Crystal	Space group	System	Functional	Remark	Result
UCuPO	P4/nmm	Ni substituting for Cu, 1 in 8	r²SCAN	-	density of states within about 0.4 eV of the Fermi energy 0.502 states/eV per atom; electron spin polarization in an energy window around E$_{F}$ 86.75 %; net spin magnetization integrated over the cell 15.2 μ_B; max. atomic spin moment m$_{s}$ 2.000 μ_B
Zr$_{3}$InN$_{2}$	P6$_{3}$/mmc	neutral zirconium antisite on the indium site (Zr$_{In}$), 36-atom host supercell	r²SCAN	-	density of states within about 0.4 eV of the Fermi energy 0.442 states/eV per atom
Y2Mg3Ge2	P-1	-	r2SCAN+D3(BJ)-ATM	-	density of states within about 0.4 eV of the Fermi energy 0.465 states/eV per atom
C15 TiCo$_{2}$	-	-	LAK	-	density of states within about 0.4 eV of the Fermi energy 1.295 states/eV per atom
Zr$_{2}$VCo$_{3}$	R$\bar{3}$m	neutral vacant vanadium site (Va$_{V}$), 24-atom host supercell	DFT-LDA	-	density of states within about 0.4 eV of the Fermi energy 1.024 states/eV per atom
ZrNbTe4	C2/m	-	r²SCAN	-	density of states within about 0.4 eV of the Fermi energy 0.531 states/eV per atom
NbIr	P4/mmm	Ta substituting for Nb, 1 in 16	HSE	-	density of states within about 0.4 eV of the Fermi energy 0.649 states/eV per atom
Li$_{2}$CdGe	Fm$\bar{3}$m	-	LAK	-	density of states within about 0.4 eV of the Fermi energy 0.243 states/eV per atom
Pt$_{3}$Ge$_{2}$	Cmcm	rhenium-for-platinum substitution (Re$_{Pt}$) (10-fold site), Re doping level: 5.56%	r2SCAN+SOC	-	density of states within about 0.4 eV of the Fermi energy 0.413 states/eV per atom
Y$_{4}$RuIr$_{2}$	R$\bar{3}$m	neutral yttrium antisite on the ruthenium site (Y$_{Ru}$), 28-atom host supercell	r2SCAN+SOC	-	density of states within about 0.4 eV of the Fermi energy 0.552 states/eV per atom
Sc2TiGa9	P4/mmm	neutral Ga vacancy (site 2 of 4), 24-atom cell	HSE	-	density of states within about 0.4 eV of the Fermi energy 0.295 states/eV per atom
Pt$_{5}$Ag	P4/mmm	-	r²SCAN	-	density of states within about 0.4 eV of the Fermi energy 1.159 states/eV per atom
TiAg$_{5}$	P4/mmm	-	mBEEF	-	density of states within about 0.4 eV of the Fermi energy 0.627 states/eV per atom
Ga$_{4}$Al$_{4}$N$_{5}$As$_{3}$	Cm	neutral vacant aluminum site (Va$_{Al}$) (next to 4 N), 32-atom host supercell	HSE	doubtful: a label or description may not fit the structure that was computed	density of states within about 0.4 eV of the Fermi energy 0.097 states/eV per atom
Nb$_{2}$Mn$_{3}$Pt	P6$_{3}$/mmc	-	GGA-PBEsol	-	density of states within about 0.4 eV of the Fermi energy 1.006 states/eV per atom
cubic inverse perovskite Ba$_{3}$SnN	-	-	r2SCAN+D3(BJ)	-	density of states within about 0.4 eV of the Fermi energy 1.168 states/eV per atom